{"compound": "YPd7Cu5", "space_group": "Imm2", "method": "r²SCAN", "volume-normalized absorption cross section of a small nanosphere in water (400–700 nm) [μm²/μm³]": 15, "volume-normalized absorption cross section of a small nanosphere in water (700–1350 nm) [μm²/μm³]": 5.5}
{"compound": "MnIrSi", "space_group": "P-62m", "method": "r²SCAN", "volume-normalized absorption cross section of a small nanosphere in water (400–700 nm) [μm²/μm³]": 14, "volume-normalized absorption cross section of a small nanosphere in water (700–1350 nm) [μm²/μm³]": 4.5}
{"compound": "DyPd2Ga", "space_group": "Pnma", "method": "r²SCAN", "volume-normalized absorption cross section of a small nanosphere in water (400–700 nm) [μm²/μm³]": 18, "volume-normalized absorption cross section of a small nanosphere in water (700–1350 nm) [μm²/μm³]": 5.6}
{"compound": "BaPd2Si", "space_group": "R-3m", "method": "r²SCAN", "volume-normalized absorption cross section of a small nanosphere in water (400–700 nm) [μm²/μm³]": 31, "volume-normalized absorption cross section of a small nanosphere in water (700–1350 nm) [μm²/μm³]": 4.7}
{"compound": "RuNbO4", "space_group": "I4_1md", "method": "r²SCAN", "volume-normalized absorption cross section of a small nanosphere in water (400–700 nm) [μm²/μm³]": 8.1, "volume-normalized absorption cross section of a small nanosphere in water (700–1350 nm) [μm²/μm³]": 5.4}
{"compound": "CaMg2Pt", "space_group": "Pnma", "method": "r²SCAN", "volume-normalized absorption cross section of a small nanosphere in water (400–700 nm) [μm²/μm³]": 30, "volume-normalized absorption cross section of a small nanosphere in water (700–1350 nm) [μm²/μm³]": 4.5}
{"compound": "Sc4Fe7Ge6", "space_group": "Im-3m", "method": "r²SCAN", "volume-normalized absorption cross section of a small nanosphere in water (400–700 nm) [μm²/μm³]": 16, "volume-normalized absorption cross section of a small nanosphere in water (700–1350 nm) [μm²/μm³]": 5.3}
{"compound": "La2PtAu3Sn4", "space_group": "P-4m2", "method": "r²SCAN", "volume-normalized absorption cross section of a small nanosphere in water (400–700 nm) [μm²/μm³]": 17, "volume-normalized absorption cross section of a small nanosphere in water (700–1350 nm) [μm²/μm³]": 6.0}
{"compound": "Mg2HfRh4Sn", "space_group": "P4/mmm", "method": "r²SCAN", "volume-normalized absorption cross section of a small nanosphere in water (400–700 nm) [μm²/μm³]": 15, "volume-normalized absorption cross section of a small nanosphere in water (700–1350 nm) [μm²/μm³]": 5.4}
{"compound": "La2RhAgZn4", "space_group": "Amm2", "method": "r²SCAN", "volume-normalized absorption cross section of a small nanosphere in water (400–700 nm) [μm²/μm³]": 18, "volume-normalized absorption cross section of a small nanosphere in water (700–1350 nm) [μm²/μm³]": 5.6}
{"compound": "La3Mg2Ga", "space_group": "Cmmm", "method": "r²SCAN", "volume-normalized absorption cross section of a small nanosphere in water (400–700 nm) [μm²/μm³]": 18, "volume-normalized absorption cross section of a small nanosphere in water (700–1350 nm) [μm²/μm³]": 4.2}
{"compound": "V2RuC", "space_group": "R-3m", "method": "r²SCAN", "volume-normalized absorption cross section of a small nanosphere in water (400–700 nm) [μm²/μm³]": 10, "volume-normalized absorption cross section of a small nanosphere in water (700–1350 nm) [μm²/μm³]": 2.8}
{"compound": "TaNbMo14", "space_group": "Cmmm", "method": "r²SCAN", "volume-normalized absorption cross section of a small nanosphere in water (400–700 nm) [μm²/μm³]": 9.4, "volume-normalized absorption cross section of a small nanosphere in water (700–1350 nm) [μm²/μm³]": 4.1}
{"compound": "Y3Ru3Ga", "space_group": "Cmcm", "method": "r²SCAN", "volume-normalized absorption cross section of a small nanosphere in water (400–700 nm) [μm²/μm³]": 14, "volume-normalized absorption cross section of a small nanosphere in water (700–1350 nm) [μm²/μm³]": 4.3}
{"compound": "Ca3Zn2Sb4", "space_group": "C2/m", "method": "r2SCAN+rVV10", "volume-normalized absorption cross section of a small nanosphere in water (400–700 nm) [μm²/μm³]": 11, "volume-normalized absorption cross section of a small nanosphere in water (700–1350 nm) [μm²/μm³]": 4.8}
{"compound": "BaYSe2", "space_group": "R3m", "method": "r2SCAN+rVV10", "volume-normalized absorption cross section of a small nanosphere in water (400–700 nm) [μm²/μm³]": 9.3, "volume-normalized absorption cross section of a small nanosphere in water (700–1350 nm) [μm²/μm³]": 25}
{"compound": "NH4AgCl3", "space_group": "P-4m2", "method": "r²SCAN", "volume-normalized absorption cross section of a small nanosphere in water (400–700 nm) [μm²/μm³]": 16, "volume-normalized absorption cross section of a small nanosphere in water (700–1350 nm) [μm²/μm³]": 43}
{"compound": "MgRhP", "space_group": "Pnma", "method": "r²SCAN", "volume-normalized absorption cross section of a small nanosphere in water (400–700 nm) [μm²/μm³]": 18, "volume-normalized absorption cross section of a small nanosphere in water (700–1350 nm) [μm²/μm³]": 6.3}
{"compound": "Au7Zn5", "space_group": "C2/m", "method": "r²SCAN", "volume-normalized absorption cross section of a small nanosphere in water (400–700 nm) [μm²/μm³]": 19, "volume-normalized absorption cross section of a small nanosphere in water (700–1350 nm) [μm²/μm³]": 1.9}
{"compound": "BaPtGa2", "space_group": "Cmcm", "method": "r²SCAN", "volume-normalized absorption cross section of a small nanosphere in water (400–700 nm) [μm²/μm³]": 24, "volume-normalized absorption cross section of a small nanosphere in water (700–1350 nm) [μm²/μm³]": 6.2}
{"compound": "Hf5CuSn3", "space_group": "P6_3/mcm", "method": "r²SCAN", "volume-normalized absorption cross section of a small nanosphere in water (400–700 nm) [μm²/μm³]": 14, "volume-normalized absorption cross section of a small nanosphere in water (700–1350 nm) [μm²/μm³]": 6.2}
{"compound": "Rh3PtGa", "space_group": "C2/c", "method": "r²SCAN", "volume-normalized absorption cross section of a small nanosphere in water (400–700 nm) [μm²/μm³]": 11, "volume-normalized absorption cross section of a small nanosphere in water (700–1350 nm) [μm²/μm³]": 2.4}
{"compound": "TaNbSe4", "space_group": "C2/m", "method": "r2SCAN+rVV10", "volume-normalized absorption cross section of a small nanosphere in water (400–700 nm) [μm²/μm³]": 21, "volume-normalized absorption cross section of a small nanosphere in water (700–1350 nm) [μm²/μm³]": 6.4}
{"compound": "MgRhGe", "space_group": "I4/mmm", "method": "r²SCAN", "volume-normalized absorption cross section of a small nanosphere in water (400–700 nm) [μm²/μm³]": 15, "volume-normalized absorption cross section of a small nanosphere in water (700–1350 nm) [μm²/μm³]": 7.4}
{"compound": "TlHgAuTe2", "space_group": "P2/c", "method": "r2SCAN+rVV10", "volume-normalized absorption cross section of a small nanosphere in water (400–700 nm) [μm²/μm³]": 11, "volume-normalized absorption cross section of a small nanosphere in water (700–1350 nm) [μm²/μm³]": 3.2}
{"compound": "ScPdAuSn", "space_group": "F-43m", "method": "r²SCAN", "volume-normalized absorption cross section of a small nanosphere in water (400–700 nm) [μm²/μm³]": 22, "volume-normalized absorption cross section of a small nanosphere in water (700–1350 nm) [μm²/μm³]": 3.7}
{"compound": "TbNi12B6", "space_group": "R-3m", "method": "r²SCAN", "volume-normalized absorption cross section of a small nanosphere in water (400–700 nm) [μm²/μm³]": 21, "volume-normalized absorption cross section of a small nanosphere in water (700–1350 nm) [μm²/μm³]": 5.2}
{"compound": "LaRuZn4", "space_group": "Pmma", "method": "r²SCAN", "volume-normalized absorption cross section of a small nanosphere in water (400–700 nm) [μm²/μm³]": 18, "volume-normalized absorption cross section of a small nanosphere in water (700–1350 nm) [μm²/μm³]": 5.7}
{"compound": "Ca3Pt", "space_group": "Cmcm", "method": "r2SCAN+rVV10", "volume-normalized absorption cross section of a small nanosphere in water (400–700 nm) [μm²/μm³]": 47, "volume-normalized absorption cross section of a small nanosphere in water (700–1350 nm) [μm²/μm³]": 6.6}
{"compound": "HfVAl6", "space_group": "P4/mmm", "method": "r²SCAN", "volume-normalized absorption cross section of a small nanosphere in water (400–700 nm) [μm²/μm³]": 7.9, "volume-normalized absorption cross section of a small nanosphere in water (700–1350 nm) [μm²/μm³]": 3.5}
{"compound": "YCoGa6", "space_group": "P4/mmm", "method": "r²SCAN", "volume-normalized absorption cross section of a small nanosphere in water (400–700 nm) [μm²/μm³]": 12, "volume-normalized absorption cross section of a small nanosphere in water (700–1350 nm) [μm²/μm³]": 5.2}
{"compound": "Sc3ZrAl2", "space_group": "P4/mmm", "method": "r²SCAN", "volume-normalized absorption cross section of a small nanosphere in water (400–700 nm) [μm²/μm³]": 15, "volume-normalized absorption cross section of a small nanosphere in water (700–1350 nm) [μm²/μm³]": 4.9}